Computed values

Crystal, System, Theory, Remark, Result
amorphous SiO2 with 4.1 OH per nm², "reaction O-H* + O-WF5* → (O)2WF4* + HF (later ligand exchange; following O-H* + WF6 → O-WF5* + HF; the grafted W is bonded to one O of the surface), 1.45 nm² cell", rev-vdW-DF2//r2SCAN+rVV10, r2SCAN+rVV10 missed its lab check on barriers; one patch of a glass that a learned potential made, barrier height 1.01 eV; reverse barrier from the adsorbed products 0.59 eV
"dimerized Si(100)-(2×1), θ(H) = 1 ML, one H on every dimer atom", "reaction Si-H* + HfI4 → Si-HfI3* + HI (ligand exchange on a hydrogen-ended surface), 1.18 nm² supercell", HSE06-D3(BJ)//r2SCAN+rVV10, not checked against measurements, "forward reaction barrier from the adsorbed state 1.49 eV; TS energy vs. separated reactants 0.65 eV; reverse barrier from the adsorbed products 0.32 eV; overall activation energy, largest rise from any state to a later one, with desorption included 1.70 eV"